PBEsol on r2SCAN geometries run on disilicon dinitride oxide, primary knock-on silicon atom, sinoite structure, c < b < a, PKA bonded to 3 N and 1 O, 200-atom cell, 0 K, launched about 3° off one of its bond axes, towards that neighbour, 3° from the nearest bond direction, 97° from c, impact parameter 0.1 Å to the O atom 1.6 Å ahead, single trajectory at E_PKA = 32.6 eV (remark: not checked against measurements) finished: trajectory's peak potential energy above that of the defect-free crystal = 23.33 eV